Simulation summary

[HSE06 (relaxed in HSE06) + transition-state theory with r2SCAN prefactors] a-InGaZnO4 containing one V_O (cooling rate = 3 K/ps), 168-atom model no. 5 (remark: a learned potential made the glass; not checked against measurements): E_a of defect diffusion in charge state +2, 100–400 °C = 1.65 eV, log₁₀(D₀ / cm² s⁻¹) for charge state +2, 100–400 °C = -0.9